We ran r2SCAN+rVV10 on the reaction O-MoOCl3* + H2O → O-MoOCl2(OH)* + HCl (co-reactant's ligand exchange; following O-H* + MoOCl4 → O-MoOCl3* + HCl; the grafted Mo is bonded to one O of the surface) on α-cristobalite SiO2(101) terminated by 4.9 non-geminal single silanol groups per nm² (1.63 nm² surface cell) and found that its lower bound on the imaginary frequency of the transition state is 196 cm-1. When the reaction SiCl4 → SiCl3* + Cl* (dissociative adsorption) on bare Si(100), with buckled dimers (p(2×2)) (1.18 nm² cell) is calculated with r2SCAN+rVV10 (remark: so low a frequency is only rough), the lower bound on the imaginary frequency of the transition state is 69 cm-1.